First-principles data

crystal; functional; remark; thermodynamic energy threshold E_thr at 0 K [eV]
dissociative electron capture by gaseous SnOCl to give SnO + Cl⁻; PBE0-D3(BJ)//ωB97X-D3(BJ); not checked against measurements; -1.42